Within HSE06 ΔSCF on r²SCAN+rVV10 geometries, an F atom (bonded to Hf of the surface; accepting an H bond from N; one of 2 alike) of reacted XeF2 (split into Xe (with no bond to the surface) and 2 × F (on Hf)) on aminated (001)-oriented monoclinic HfO2 with surface densities of 3.8 nm⁻² for bridging NH2 and 3.8 nm⁻² for bridging OH (coverage = 0.95/nm2) (remark: its lab check passed, but had no case like this; the surface is metastable, as it has a lower form; other products may be lower) is found to have a core-level F 1s binding energy (from the vacuum level of the adsorbate-free surface, calibrated to one measured line) of 687.66 eV.